DFT results

When the gas-phase reaction MoH2Cp2 + SiF(OSiH3)3 → MoH2CpF + Si(OSiH3)3(cyclo[CHCHCHCHCH]) (second reactant: a molecular model of a fluoride; surface modeled: silica) is calculated with r2SCAN-D4//ωB97X-D3(BJ) (remark: not checked against measurements; the saddle lies below the separated products), the singlet TS enthalpy relative to isolated reactants (T = 298 K) is 180.9 kJ mol⁻¹.
When the reaction of WO(OH)F3 with H2O to form WO(OH)2F2 and HF in the gas phase is calculated with r2SCAN-D4//ωB97X-D3(BJ) (remark: the same calculation in ωB97M-V missed its lab check on activation energies; the saddle lies below the separated products), the singlet TS enthalpy relative to isolated reactants (T = 298 K) is -7.5 kJ mol⁻¹.
When the reaction of GeH4 with CH3CH(CH3)OH to form GeH3OCH(CH3)2 and H2 in the gas phase is calculated with PW6B95-D3(BJ)//ωB97X-D3(BJ) (remark: the same calculation in ωB97M-V missed its lab check on activation energies), the singlet TS enthalpy relative to isolated reactants (T = 298 K) is 174.9 kJ mol⁻¹.
When the reaction of SiBr4 with H2O2 to form SiBr3OOH and HBr in the gas phase is calculated with PBE0-D3(BJ)//ωB97X-D3(BJ) (remark: the same calculation in ωB97M-V missed its lab check on activation energies), the singlet TS enthalpy relative to isolated reactants (T = 298 K) is 82.1 kJ mol⁻¹.
When the reaction of Ta(CH3O)2(CH3)Cl2 with CH3OH to form Ta(CH3O)3Cl2 and CH4 in the gas phase is calculated with PW6B95-D3(BJ)//ωB97X-D3(BJ) (remark: the same calculation in ωB97M-V missed its lab check on activation energies), the singlet TS enthalpy relative to isolated reactants (T = 298 K) is 6.7 kJ mol⁻¹.
We ran r2SCAN+rVV10//PBE0-D3(BJ) on the gas-phase reaction Zn(C2H5)2 → ZnH(C2H5) + C2H4 (remark: the same calculation in ωB97M-V missed its lab check on main-group barriers) and found that its activation enthalpy at 298 K (one step) is 168.4 kJ mol⁻¹.
We ran r2SCAN-D4//ωB97X-D3(BJ) on the reaction of WBr2F3 with HF to form WBrF4 and HBr in the gas phase (remark: the same calculation in ωB97M-V missed its lab check on activation energies; the saddle lies below the separated products; strong spin-orbit coupling is left out) and found that its ΔH‡ (298 K, doublet path, vs. separated reactants) is -32.6 kJ mol⁻¹.
When the gas-phase oxygen transfer Ir(acac)(cod) + N2O → IrO(acac)(cod) + N2 (acac: acetylacetonate, cod: 1,5-cyclooctadiene) is calculated with ωB97M-V//ωB97X-D3(BJ) (remark: this method missed its lab check on activation energies; spin-contaminated; strong spin-orbit coupling is left out; a far lower saddle may exist), the singlet TS enthalpy relative to isolated reactants (T = 298 K) is 144.3 kJ mol⁻¹.
We ran rev-vdW-DF2//PBE0-D3(BJ) on the gas-phase reaction CH3CH2N(CH3)CH3 → HN(CH3)2 + C2H4 (remark: the same calculation in ωB97M-V missed its lab check on main-group barriers) and found that its activation enthalpy at 298 K (one step) is 247.3 kJ mol⁻¹.
When the oxidative addition reaction Rh(acac)(g) + HF(g) → RhH(acac)F(g) (acac: acetylacetonate) is calculated with PBE0-D3(BJ)//ωB97X-D3(BJ) (remark: the same calculation in ωB97M-V missed its lab check on activation energies; a ground state's spin is unsure), the singlet TS enthalpy relative to isolated reactants (T = 298 K) is -8.3 kJ mol⁻¹.
When the gas-phase ligand exchange Mo((CH3)3CN)2Cl2 + SiH3N(CH3)2 → Mo((CH3)3CN)2(N(CH3)2)Cl + SiH3Cl is calculated with PBE0-D3(BJ)//ωB97X-D3(BJ) (remark: not checked against measurements), the singlet TS enthalpy relative to isolated reactants (T = 298 K) is 9.8 kJ mol⁻¹.
We ran PBE0-D3(BJ)//ωB97X-D3(BJ) on the gas-phase reaction of SnCl2 with CH3C(O)OH giving Sn(CH3C(O)O)Cl and HCl (remark: the same calculation in ωB97M-V missed its lab check on activation energies; the saddle lies below the separated products) and found that its singlet TS enthalpy relative to isolated reactants (T = 298 K) is -1.6 kJ mol⁻¹.